Task: estimate the optB88-vdW result for TeSe2 [C2, monoclinic].
Answer: energy of formation -0.02 eV/atom

Q: What does DFT-r2SCAN give for Zn6Se4TeS [C222, orthorhombic]?
A: The calculated band gap is 1.80 eV.

Q: What does PET-MAD-S 1.6+D3(BJ) (machine-learned potential) give for Bi4Sc4Se8TeS3 [Pm, monoclinic] (remark: without LO-TO splitting)?
A: The top optical phonon is 302 cm-1.

Task: estimate the mBJ result for CaAg2SnS4 [I-42m].
Answer: mean electron mass 0.44 m_e

Task: estimate the DFT-r2SCAN result for K2ZrPoO6 [P4/mmm] (P4/mmm order with 67% unlike pairs).
Answer: volume 14.1 Å³/atom

Task: estimate the DFT-PBEsol result for SrCuSn [P63/mmc].
Answer: lowest optical phonon at the zone centre (negative if imaginary) 57.36 cm⁻¹

Q: What does SevenNet-l3i5 (machine-learned potential) give for Ga3B3As4Bi2 [P3m1, trigonal]?
A: The lowest optical phonon at the zone centre (negative if imaginary) is 22.65 cm⁻¹.

Q: What does HSEsol give for Au4Ag3CdIn [P-1] (P-1 order with 67% unlike pairs)?
A: The density of states within about 0.4 eV of the Fermi level is 0.235 states/eV per atom.

Q: What does AM05 give for Co2B [I4/mcm, tetragonal] (spins alternating (001) planes) (remark: doubtful: it includes the strain energy of another functional's geometry)?
A: The energy relative to the ferromagnetic start is 61.75 meV per Co atom.

Task: estimate the optPBE-vdW result for ReRuFeAl [F-43m].
Answer: elastic constant C12 224.9 GPa, elastic constant C44 102.1 GPa, largest spin moment on one atom 1.568 μB and Poisson's ratio (Hill average) 0.417

Q: What does rMS-RPBEl give for WPtNi2Al4 [R3m, rhombohedral]?
A: The density of states within about 0.2 eV of the Fermi level is 0.547 states/eV per atom.

Task: estimate the GFN1-xTB (tight binding) result for Al6GaP4As3 [R3m, rhombohedral].
Answer: volume 21.7 Å³/atom

Q: What does DFT-r2SCAN give for Co3NiIn12 [Amm2, orthorhombic] (at 1.5 GPa)?
A: The longest distance from Co to its first shell of neighbours is 2.912 Å and the change in volume is -1.815 %.

Task: estimate the DFT-HSE06 result for ScPt5As [P4/mmm, tetragonal].
Answer: density of states within about 0.2 eV of the Fermi level 0.119 states/eV per atom

Q: What does DFT-r2SCAN give for PbHgSeTe [P3m1, trigonal] (remark: doubtful: the gap is so narrow that the bands may be crossed or inverted)?
A: The calculated smallest direct gap is 0.067 eV.

Task: estimate the DFT (LDA) result for SrFeRhAs2 [F222] (I-4m2 order).
Answer: density of states within about 0.4 eV of the Fermi level 0.568 states/eV per atom

Q: What does DFT-PBEsol give for Ni2Au3CuSn6 [P-31m, trigonal] (+0.5% biaxial strain in the (0001) plane)?
A: The energy relative to the unstrained cell is 0.313 meV/atom and the mean in-plane stress, positive in tension is 0.765 GPa.

Task: estimate the HISS result for Co4PdSi5 [P4/m, tetragonal].
Answer: net moment 0.29 μB/atom

Task: estimate the DFT-PBEsol result for Cu2OCl2 [Fddd, orthorhombic].
Answer: energy of formation -0.56 eV/atom
Measurements on Cu2OCl2 (Fddd) find a formation enthalpy of -90 kcal/mol (single crystal, 298 K).

Q: What does PET-OMat-S (machine-learned potential) give for Ga4AlP5 [I-4m2, tetragonal]?
A: The bulk modulus is 76 GPa.

Q: What does B3LYP give for In2Al4As5Bi [P3m1, trigonal]?
A: The calculated band gap is 0.87 eV.

Task: estimate the MVS result for VMo2Si2C5 [P3m1].
Answer: density of states within about 0.2 eV of the Fermi level 0.520 states/eV per atom

Q: What does DFT-PBEsol give for Mo2Co [I4/mcm]?
A: The density of states within about 0.2 eV of the Fermi level is 1.052 states/eV per atom.

Task: estimate the DFT-PBEsol result for Cd2SnGeP2Sb2 [C2, monoclinic].
Answer: shear modulus (Hill average) 23.74 GPa, Young's modulus (Hill average) 62.10 GPa, Poisson's ratio (Hill average) 0.308, longitudinal speed of sound in a polycrystal 3.981 km/s, transverse speed of sound in a polycrystal 2.098 km/s and elastic Debye temperature 230.6 K

Task: estimate the DFT-PBEsol result for NiAgMn3 [Cm, monoclinic].
Answer: largest spin moment on one atom 3.272 μB

Q: What does DFT (LDA) give for FeCoAs [P-62m]?
A: The energy of formation is -0.18 eV/atom.

Task: estimate the DFT-r2SCAN result for Nb3W3Ga2 [R32, rhombohedral] (+0.5% biaxial strain in the (11-20) plane).
Answer: density of states within about 0.2 eV of the Fermi level 0.965 states/eV per atom

Task: estimate the TM result for CoAgInBi [Pmn21, orthorhombic] (-1.5% uniaxial strain along [100]).
Answer: density of states within about 0.2 eV of the Fermi level 0.600 states/eV per atom

Q: What does HSE06@PBE give for CsRbH2 [P4/mmm] (+2.4% biaxial strain in the (110) plane, other dimensions held)?
A: The calculated smallest direct gap is 3.821 eV.

Task: estimate the DFT-r2SCAN result for Fe5B2Si [I4/mcm, tetragonal] (+2.4% uniaxial strain along [100]).
Answer: density of states within about 0.4 eV of the Fermi level 0.540 states/eV per atom, spin polarisation near the Fermi level -42.92 %, largest spin moment on one atom 2.598 μB, energy relative to the unstrained cell 4.500 meV/atom and uniaxial stress, positive in tension 5.965 GPa

Task: estimate the MACE-MPA-0 (machine-learned potential) result for Fe3CoNi8 [C2/m, monoclinic] (remark: without LO-TO splitting).
Answer: top optical phonon 274 cm-1

Task: estimate the PBEsol+DMFT result for Sc2CoAl [P4/mmm, tetragonal] (on the lattice of Sc2CoIn).
Answer: largest lasting moment of a d shell in the paramagnet 0.452 μB, largest instantaneous moment of a d shell 1.472 μB and mass enhancement of the quasiparticles 1.596